Calculated properties

an O vacancy near the interface of amorphous SiO2 on amorphous InGaZnO4 (model 2), 5.4 Å into the amorphous SiO2 from interface 1, total charge 0, reaction: Si-Si + H2S → Si-SH + H-Si | RPBE (remark: one path at one site in one model; an end point may not be fully relaxed; not checked against measurements) | energy of the final state relative to the neutral site alone and H2S in the gas: 1.09 eV